Compound & Space group & Case & Functional & Remark & Result \\
\hline
FeRh4ZnSnPb & I-4m2 & - & HSE & doubtful: it includes the strain energy of another functional's geometry & E_mix (ref. FeRh₄ZnPb₂ and FeRh₄ZnSn₂, both P4/mmm) 1.107 meV per atom \\
tetragonal AuPdPtTi(1 0 0) surface & #119 & d_slab = 7.9 Å & mBEEF & - & D(E) averaged from about 0.2 eV below to about 0.2 eV above EF 0.896 states/eV per atom \\